Simulation summary

rutile TiO2 with 3 Sn for Ti in 8 formula units, one quasi-random cell, stress-free, space group C2, the ideal rutile cell's axes a ≤ b, single domain at 0 K and fixed strain by DFT (PBEsol) (remark: the same calculation in r2SCAN+rVV10 missed its lab check; functionals give different space groups; the cell is polar, so this may be a frozen ferroelectric's response; undoped rutile TiO2 comes out much too soft) => lowest principal static dielectric constant 44.4, intermediate principal component of the diagonalized static dielectric tensor 46.2, static dielectric constant ε_s (largest principal component) 57.3
perovskite CaTiO3 with 2 Y for Ca and 2 Al for Ti in 8 formula units, one quasi-random cell, stress-free, space group P1, pseudocubic axes a ≤ b ≤ c, single domain at 0 K and fixed strain by DFT-LDA (remark: the same calculation in r2SCAN+rVV10 missed its lab check; the perovskite cell's tilts and polarity may come from its cation order; the cell is polar, so this may be a frozen ferroelectric's response; r2SCAN+rVV10 overestimates undoped CaTiO3's permittivity) => lowest principal static dielectric constant 53.2, intermediate principal component of the diagonalized static dielectric tensor 58.8, static dielectric constant ε_s (largest principal component) 67.2
perovskite-phase SrTiO₃ with Zr occupying 1 of the Ti sites in 4 formula units, fully strained (001) film on SrRuO₃, space group P1, axes a_pc ≤ b_pc, single domain, T = 0 K, fixed strain by DFT (PBEsol) (remark: the same calculation in r2SCAN+rVV10 missed its lab check; functionals give different space groups; for one orientation of the dopants; the cell is polar, so this may be a frozen ferroelectric's response; omits the quantum motion that keeps real SrTiO3 non-polar) => lowest principal static dielectric constant 45.1, intermediate principal component of the diagonalized static dielectric tensor 433, static dielectric constant ε_s (largest principal component) 463
perovskite-phase SrTiO₃ with Hf occupying 1 of the Ti sites in 4 formula units, (001)-oriented film under +1% epitaxial strain, P1 symmetry, pseudocubic axes a ≤ b, monodomain at 0 K and fixed strain by DFT (PBEsol) (remark: the same calculation in r2SCAN+rVV10 missed its lab check; for one orientation of the dopants; the cell is polar, so this may be a frozen ferroelectric's response; omits the quantum motion that keeps real SrTiO3 non-polar) => lowest principal static dielectric constant 53.4, intermediate principal component of the diagonalized static dielectric tensor 58.4, static dielectric constant ε_s (largest principal component) 71.4
rutile TiO2 with 2 Zn for Ti and 4 Ta for Ti in 12 formula units, lowest arrangement found, stress-free, space group Cmm2, the ideal rutile cell's axes a ≤ b, single domain at 0 K and fixed strain by DFT (PBEsol) (remark: the same calculation in r2SCAN+rVV10 missed its lab check; undoped rutile TiO2 comes out much too soft) => lowest principal static dielectric constant 58.0, intermediate principal component of the diagonalized static dielectric tensor 58.8, static dielectric constant ε_s (largest principal component) 123
a (111) superlattice of perovskite SrTiO3 and LaScO3, 2 and 2 cation planes in turn, stress-free, space group P1, pseudocubic axes a ≤ b ≤ c, single domain at 0 K and fixed strain by DFT (PBEsol) (remark: the same calculation in r2SCAN+rVV10 missed its lab check; the cell is polar, so this may be a frozen ferroelectric's response; omits the quantum motion that keeps real SrTiO3 non-polar) => lowest principal static dielectric constant 47.9, intermediate principal component of the diagonalized static dielectric tensor 53.0, static dielectric constant ε_s (largest principal component) 55.2
perovskite SrSnO3, (110) film at -2% biaxial strain, space group Pnma, pseudocubic axes a ≤ b, single domain at 0 K and fixed strain by DFT (PBEsol) (remark: not checked against measurements) => lowest principal static dielectric constant 14.4, intermediate principal component of the diagonalized static dielectric tensor 14.7, static dielectric constant ε_s (largest principal component) 16.4
rutile-structured TiO₂ with 2 aluminum substituted for titanium and 1 missing oxygen atom per 16 formula units, lowest arrangement found, (101) film strained 50% of the way to the lattice of IrO2, space group P1, the ideal rutile cell's axes, single domain at 0 K and fixed strain by DFT (PBEsol) (remark: the same calculation in r2SCAN+rVV10 missed its lab check; the rutile cell can't hold a distortion that may lower it; functionals give different space groups; for one orientation of the dopants; the cell is polar, so this may be a frozen ferroelectric's response; undoped rutile TiO2 comes out much too soft) => lowest principal static dielectric constant 69.9, intermediate principal component of the diagonalized static dielectric tensor 144, static dielectric constant ε_s (largest principal component) 396
rock-salt MgO with 4 Be for Mg in 16 formula units, one quasi-random cell, (001) film at -1% biaxial strain, space group P1, pseudocubic axes a ≤ b, single domain at 0 K and fixed strain by DFT (PBEsol) (remark: the same calculation in r2SCAN+rVV10 missed its lab check; r2SCAN+rVV10 misses the rise in permittivity seen in real (Be,Mg)O films) => lowest principal static dielectric constant 8.66, intermediate principal component of the diagonalized static dielectric tensor 9.63, static dielectric constant ε_s (largest principal component) 12.5
anatase TiO2 with 2 Ga for Ti and 1 O vacancy in 8 formula units, lowest arrangement found, stress-free, space group C2/m, the ideal anatase cell's axes a ≤ b, single domain at 0 K and fixed strain by r²SCAN+rVV10 with PBEsol's Born charges and ε∞ (remark: this method missed its lab check; the anatase cell is probably only metastable) => lowest principal static dielectric constant 17.4, intermediate principal component of the diagonalized static dielectric tensor 20.8, static dielectric constant ε_s (largest principal component) 25.0
anatase TiO₂ supercell of 8 formula units with 2 Ta substituting for Ti and 2 N for O, most stable of the configurations tested, unstressed P2221 structure, axes as in ideal anatase with a ≤ b, single-domain constant-strain values at 0 K by DFT-LDA (remark: the same calculation in r2SCAN+rVV10 missed its lab check) => lowest principal static dielectric constant 26.6, intermediate principal component of the diagonalized static dielectric tensor 54.6, static dielectric constant ε_s (largest principal component) 58.4
rutile-structured TiO₂ with 2 yttrium substituted for titanium and 1 missing oxygen atom per 8 formula units, most stable configuration found, (101)-oriented film coherently strained on IrO₂, P1 symmetry, axes of the ideal rutile cell, monodomain, 0 K, fixed strain by r²SCAN+rVV10 with PBEsol's Born charges and ε∞ (remark: this method missed its lab check; the rutile cell is partly reconstructed; the cell is polar, so this may be a frozen ferroelectric's response; undoped rutile TiO2 comes out much too soft) => lowest principal static dielectric constant 20.1, intermediate principal component of the diagonalized static dielectric tensor 34.6, static dielectric constant ε_s (largest principal component) 64.3
La/Sc co-doped SrTiO₃ perovskite (2 La replacing Sr and 2 Sc replacing Ti per 8 f.u.), one quasi-random cell, stress-free, space group Cc, pseudocubic axes a ≤ b ≤ c, single domain at 0 K and fixed strain by DFT-LDA (remark: the same calculation in r2SCAN+rVV10 missed its lab check; the cell is polar, so this may be a frozen ferroelectric's response; its symmetry isn't settled; omits the quantum motion that keeps real SrTiO3 non-polar) => lowest principal static dielectric constant 75.1, intermediate principal component of the diagonalized static dielectric tensor 85.4, static dielectric constant ε_s (largest principal component) 98.6
La/N co-doped SrTiO₃ perovskite (1 La replacing Sr and 1 N replacing O per 4 f.u.), most favorable arrangement found, cell and ions relaxed, space group P1, pseudo-cubic axes with a ≤ b ≤ c, monodomain fixed-strain response at 0 K by r²SCAN+rVV10 with PBEsol's Born charges and ε∞ (remark: this method missed its lab check; the cell is polar, so this may be a frozen ferroelectric's response; omits the quantum motion that keeps real SrTiO3 non-polar) => lowest principal static dielectric constant 124, intermediate principal component of the diagonalized static dielectric tensor 197, static dielectric constant ε_s (largest principal component) 305
perovskite polymorph of CdZrO₃, monodomain R3c crystal, stress-free lattice, a ≤ b ≤ c in the pseudocubic frame, fixed-strain values at 0 K by DFT (PBEsol) (remark: not checked against measurements) => lowest principal static dielectric constant 25.9, intermediate principal component of the diagonalized static dielectric tensor 25.9, static dielectric constant ε_s (largest principal component) 34.1
Nb/N co-doped SrTiO₃ perovskite (1 Nb replacing Ti and 1 N replacing O per 8 f.u.), most favorable arrangement found, cell and ions relaxed, space group P1, pseudo-cubic axes with a ≤ b ≤ c, monodomain fixed-strain response at 0 K by DFT (PBEsol) (remark: the same calculation in r2SCAN+rVV10 missed its lab check; a very soft mode makes the permittivity uncertain along one axis; the cell is polar, so this may be a frozen ferroelectric's response; omits the quantum motion that keeps real SrTiO3 non-polar) => lowest principal static dielectric constant 80.1, intermediate principal component of the diagonalized static dielectric tensor 144, static dielectric constant ε_s (largest principal component) 264
a (101) superlattice of rutile TiO2 and GeO2, 2 and 1 cation planes in turn, stress-free, space group P21/c, the ideal rutile cell's axes, single domain at 0 K and fixed strain by DFT (PBEsol) (remark: the same calculation in r2SCAN+rVV10 missed its lab check; undoped rutile TiO2 comes out much too soft) => lowest principal static dielectric constant 34.6, intermediate principal component of the diagonalized static dielectric tensor 37.8, static dielectric constant ε_s (largest principal component) 47.3
Sc/F co-doped SrHfO₃ perovskite (1 Sc replacing Hf and 1 F replacing O per 8 f.u.), most favorable arrangement found, cell and ions relaxed, space group P1, pseudo-cubic axes with a ≤ b ≤ c, monodomain fixed-strain response at 0 K by r²SCAN+rVV10 with PBEsol's Born charges and ε∞ (remark: this method missed its lab check) => lowest principal static dielectric constant 23.1, intermediate principal component of the diagonalized static dielectric tensor 26.2, static dielectric constant ε_s (largest principal component) 27.5
anatase TiO2 with 5 Ge for Ti in 8 formula units, one quasi-random cell, stress-free, space group P2, the ideal anatase cell's axes a ≤ b, single domain at 0 K and fixed strain by DFT (PBEsol) (remark: the same calculation in r2SCAN+rVV10 missed its lab check) => lowest principal static dielectric constant 13.2, intermediate principal component of the diagonalized static dielectric tensor 19.0, static dielectric constant ε_s (largest principal component) 20.8
La/Sc co-doped SrTiO₃ perovskite (1 La replacing Sr and 1 Sc replacing Ti per 8 f.u.), one quasi-random cell, stress-free, space group R3, pseudocubic axes a ≤ b ≤ c, single domain at 0 K and fixed strain by DFT-LDA (remark: the same calculation in r2SCAN+rVV10 missed its lab check; a very soft mode makes the permittivity uncertain along one axis; the cell is polar, so this may be a frozen ferroelectric's response; its symmetry isn't settled; omits the quantum motion that keeps real SrTiO3 non-polar) => lowest principal static dielectric constant 142, intermediate principal component of the diagonalized static dielectric tensor 142, static dielectric constant ε_s (largest principal component) 144
rutile-structured TiO₂ with 2 aluminum substituted for titanium and 1 missing oxygen atom per 8 formula units, most energetically favorable configuration examined, (001) film with +1% biaxial misfit strain, symmetry Cm, ideal rutile parent-cell axes a ≤ b, constant-strain monodomain response at 0 K by DFT-LDA (remark: the same calculation in r2SCAN+rVV10 missed its lab check; undoped rutile TiO2 comes out much too soft) => lowest principal static dielectric constant 28.9, intermediate principal component of the diagonalized static dielectric tensor 30.4, static dielectric constant ε_s (largest principal component) 70.6
rutile TiO2 with 2 La for Ti and 2 interstitial Li in 8 formula units, lowest arrangement found, stress-free, space group Ima2, the ideal rutile cell's axes a ≤ b, single domain at 0 K and fixed strain by DFT-LDA (remark: the same calculation in r2SCAN+rVV10 missed its lab check; the cell is polar, so this may be a frozen ferroelectric's response; undoped rutile TiO2 comes out much too soft) => lowest principal static dielectric constant 20.8, intermediate principal component of the diagonalized static dielectric tensor 29.1, static dielectric constant ε_s (largest principal component) 46.3
RP Sr₃Ti₂O₇, single-domain (001) film, +1% epitaxial strain, I4/mmm phase, parent Ruddlesden-Popper axes a ≤ b, T = 0 K, fixed strain by r²SCAN+rVV10 with PBEsol's Born charges and ε∞ (remark: this method missed its lab check; functionals disagree on whether it's polar) => lowest principal static dielectric constant 25.9, intermediate principal component of the diagonalized static dielectric tensor 890, static dielectric constant ε_s (largest principal component) 1030
rutile cell of 8 TiO₂ formula units in which 2 Sc and 1 Mo occupy Ti sites, lowest-energy config. found, zero-stress cell, s.g. Imm2, ideal-rutile axes a ≤ b, monodomain, const. strain, 0 K by DFT-LDA (remark: the same calculation in r2SCAN+rVV10 missed its lab check; the cell is polar, so this may be a frozen ferroelectric's response; undoped rutile TiO2 comes out much too soft) => lowest principal static dielectric constant 23.5, intermediate principal component of the diagonalized static dielectric tensor 56.0, static dielectric constant ε_s (largest principal component) 81.7
perovskite SrTiO3 with 2 Y for Ti and 1 O vacancy in 8 formula units, lowest arrangement found, stress-free, space group P1, pseudocubic axes a ≤ b ≤ c, single domain at 0 K and fixed strain by DFT (PBEsol) (remark: the same calculation in r2SCAN+rVV10 missed its lab check; the cell is polar, so this may be a frozen ferroelectric's response; omits the quantum motion that keeps real SrTiO3 non-polar) => lowest principal static dielectric constant 25.7, intermediate principal component of the diagonalized static dielectric tensor 31.1, static dielectric constant ε_s (largest principal component) 36.1
Ge-doped rutile TiO₂ (1 Ge replacing Ti in 8 formula units), (110) film clamped to the lattice of SnO2, space group P1, the ideal rutile cell's axes a ≤ b, single domain at 0 K and fixed strain by DFT (PBEsol) (remark: the same calculation in r2SCAN+rVV10 missed its lab check; for one orientation of the dopants; the cell is polar, so this may be a frozen ferroelectric's response; undoped rutile TiO2 comes out much too soft) => lowest principal static dielectric constant 55.0, intermediate principal component of the diagonalized static dielectric tensor 68.2, static dielectric constant ε_s (largest principal component) 149
perovskite-phase CaTiO₃ with Hf occupying 6 of the Ti sites in 8 formula units, single SQS cell clamped at its stress-free shape and volume, P1 space group, pseudocubic setting with a ≤ b ≤ c, one domain, T = 0 K by DFT-LDA (remark: the same calculation in r2SCAN+rVV10 missed its lab check; the cell is polar, so this may be a frozen ferroelectric's response; r2SCAN+rVV10 overestimates undoped CaTiO3's permittivity) => lowest principal static dielectric constant 25.4, intermediate principal component of the diagonalized static dielectric tensor 33.4, static dielectric constant ε_s (largest principal component) 53.9
rutile cell of 8 TiO₂ formula units in which 2 In and 1 Mo occupy Ti sites, lowest-energy config. found, zero-stress cell, s.g. Imm2, ideal-rutile axes a ≤ b, monodomain, const. strain, 0 K by r²SCAN+rVV10 with PBEsol's Born charges and ε∞ (remark: this method missed its lab check; the cell is polar, so this may be a frozen ferroelectric's response; undoped rutile TiO2 comes out much too soft) => lowest principal static dielectric constant 18.1, intermediate principal component of the diagonalized static dielectric tensor 46.4, static dielectric constant ε_s (largest principal component) 102
rock-salt MgO with 1 Be for Mg in 16 formula units, (111) film at -2% biaxial strain, space group Cm, pseudocubic axes a ≤ b ≤ c, single domain at 0 K and fixed strain by r²SCAN+rVV10 with PBEsol's Born charges and ε∞ (remark: this method missed its lab check; r2SCAN+rVV10 misses the rise in permittivity seen in real (Be,Mg)O films) => lowest principal static dielectric constant 8.90, intermediate principal component of the diagonalized static dielectric tensor 9.07, static dielectric constant ε_s (largest principal component) 9.89
rutile TiO2 with 1 Al for Ti and 1 F for O in 8 formula units, lowest arrangement found, (110) film clamped to the lattice of MoO2, space group P1, the ideal rutile cell's axes a ≤ b, single domain at 0 K and fixed strain by DFT-LDA (remark: the same calculation in r2SCAN+rVV10 missed its lab check; the cell is polar, so this may be a frozen ferroelectric's response; undoped rutile TiO2 comes out much too soft) => lowest principal static dielectric constant 44.0, intermediate principal component of the diagonalized static dielectric tensor 46.5, static dielectric constant ε_s (largest principal component) 79.6
anatase TiO2 with 4 Ce for Ti in 8 formula units, one quasi-random cell, stress-free, space group P21, the ideal anatase cell's axes a ≤ b, single domain at 0 K and fixed strain by DFT (PBEsol) (remark: the same calculation in r2SCAN+rVV10 missed its lab check; the anatase cell is probably only metastable; the anatase cell is partly reconstructed; functionals disagree on how polar it is) => lowest principal static dielectric constant 22.1, intermediate principal component of the diagonalized static dielectric tensor 27.7, static dielectric constant ε_s (largest principal component) 32.8
perovskite SrTiO3, (111) film clamped to the lattice of SrVO3, space group P-1, pseudocubic axes a ≤ b ≤ c, single domain at 0 K and fixed strain by r²SCAN+rVV10 with PBEsol's Born charges and ε∞ (remark: this method missed its lab check; functionals disagree over twofold along one direction; omits the quantum motion that keeps real SrTiO3 non-polar) => lowest principal static dielectric constant 190, intermediate principal component of the diagonalized static dielectric tensor 225, static dielectric constant ε_s (largest principal component) 460